According to rev-vdW-DF2, NH2 on Ru(0001) with 1.9 preadsorbed MeCp ligands per nm² (surface cell area 1.59 nm²) has a shortest bond from adsorbate N to surface Ru of 2.12 Å and a N-H bond length within the adsorbate of 1.02 Å.